Simulation summary

A tin–sulfur defect pair (Sn_{Hf}–S_{O}) in monoclinic hafnium dioxide (in its lowest form at each charge) was studied in r2SCAN (remark: not checked against measurements), where its relaxation volume (charge -2, Fermi level at the valence band top) equals 18.3 Å³, its relaxation volume (charge -2, Fermi level at the conduction band bottom) equals 16.6 Å³, its slope of the formation energy with tensile biaxial strain in the (001) plane (charge -2, Fermi level at the valence band top) equals -527 meV/% and its slope of the formation energy with tensile strain under uniaxial stress along [100] (charge -2, Fermi level at the valence band top) equals -162 meV/%.